Calculated properties

[r2SCAN] mitscherlichite (K2CuCl4·2H2O): valence-band effective DOS at 300 K = 1.1e+20 cm^-3, energy separation to the next valence band of the same spin = 0.07 eV, energy offset to the valence-band maximum of the other spin channel = 0.03 eV
[r2SCAN+rVV10] rhombohedral bismuth manganese telluride (Bi6MnTe10) (R-3m, rhombohedral): valence-band effective DOS at 300 K = 5.1e+18 cm^-3, energy separation to the next valence band of the same spin = 0.00 eV, energy offset to the valence-band maximum of the other spin channel = 0.02 eV
[r2SCAN+U] Li2CaNiF6 (R3): valence-band effective DOS at 300 K = 4e+21 cm^-3, energy separation to the next valence band of the same spin = 0.00 eV, energy offset to the valence-band maximum of the other spin channel = 0.20 eV
[r2SCAN] tetragonal strontium cadmium technetium oxide (SrCdTc2O8) (I-4, tetragonal): valence-band effective DOS at 300 K = 1.1e+21 cm^-3, energy separation to the next valence band of the same spin = 2.78 eV, energy offset to the valence-band maximum of the other spin channel = 0.04 eV